Calculated properties

Within r²SCAN+rVV10, ZrMoSe3Te (P3m1) (at 1 GPa) (remark: without LO-TO splitting) is found to have a highest zone-center phonon frequency of 330 cm⁻¹.

Within DFT-PBEsol, PbSiCSn (R3m) is found to have an elastic constant C13 of 21.03 GPa, an elastic constant C33 of 111.4 GPa, an elastic constant C44 of 4.50 GPa and a Poisson's ratio (Hill average) of 0.370.

Within DFT-HSE06, CdAlSiN3 (P2_1) is found to have a lowest optical phonon at the zone centre (negative if imaginary) of 115.4 cm⁻¹.

AuCuGa4 (P4/mmm) was studied in SOGGA, where its volume equals 17.0 Å³ per atom.

Within DFT-HSE06, MgRu2Ge2 (I4/mmm) is found to have a lowest optical phonon at the zone centre (negative if imaginary) of 115.2 cm⁻¹.

Within r²SCAN+rVV10, Ni4TeS3 (Pm) (+1.5% uniaxial strain along [100], other dimensions held) is found to have a lowest optical phonon at the zone centre (negative if imaginary) of 73.58 cm⁻¹.

Within SevenNet-l3i5 (machine-learned potential), ZrCoGe2Si2 (R3m) is found to have an elastic constant C44 of 59.16 GPa, a Poisson's ratio (Hill average) of 0.359, a longitudinal speed of sound in a polycrystal of 5.543 km/s, a transverse speed of sound in a polycrystal of 2.599 km/s and an elastic Debye temperature of 340.1 K.

Within DFT-HSE06, LaAuO (P4/nmm) is found to have a computed smallest direct gap of 0.922 eV.

Within SevenNet-l3i5 (machine-learned potential), Hf3TaC (Pm-3m) is found to have a formation energy of -0.21 eV per atom.

CsCdSb (P4/nmm) was studied in DFT-r2SCAN, where its density of states within about 0.2 eV of the Fermi level equals 0.081 states/eV per atom.

Within MACE-MPA-0 (machine-learned potential), HfAu3 (I4/mmm) is found to have a volume of 18.3 Å³ per atom.

Au2Al2SeS3 (Pm) was studied in rVV10, where its bulk modulus equals 28 GPa.

K2ScRuO6 (Amm2) was studied in DFT-HSE06 (remark: doubtful: the cells may be in different spin or electronic states, so their differences needn't come from the stated change), where its net magnetic moment equals 0.10 μB per atom.

Within optB88-vdW, HfTaSe4 (C2/m) is found to have a computed band gap of 0.00 eV.

VPtGa (P6_3/mmc) was studied in DFT-HSE06 (remark: not the ground state; doubtful), where its lowest optical phonon at the zone centre (negative if imaginary) equals 74.49 cm⁻¹.

TiTe2Se (P2_1/m) was studied in DFT-r2SCAN, where its computed band gap equals 0.00 eV.

Within DFT-HSE06, CdV2O6 (Amm2) is found to have a formation energy of -2.11 eV per atom.

Within DFT-r2SCAN, Hf4Nb4MgIn (Cmmm) is found to have a formation energy of -0.08 eV per atom.

Within DFT (LDA), Ta3Mg (P4/mmm) (remark: without LO-TO splitting) is found to have a highest zone-center phonon frequency of 297 cm⁻¹.

RuRhPtAl3 (Amm2) ((001)-plane biaxial strain: -1.5%) was studied in DFT-r2SCAN, where its density of states within about 0.2 eV of the Fermi level equals 0.197 states/eV per atom, its energy relative to the unstrained cell equals 7.733 meV/atom and its mean in-plane stress, positive in tension equals -6.321 GPa.

KInS (P2_1/m) was studied in PET-OMat-S+D3(BJ) (machine-learned potential), where its formation energy equals -0.79 eV per atom.

Within DFT-HSE06, Zr4Si2CN (P-3m1) is found to have a volume of 15.6 Å³ per atom.

Ti3Zn2In (P4/mmm) was studied in DFT-HSE06, where its density of states within about 0.2 eV of the Fermi level equals 0.759 states/eV per atom.

Rb3P (P6_3/mmc) was studied in MACE-MPA-0 (machine-learned potential), where its formation energy equals -0.15 eV per atom.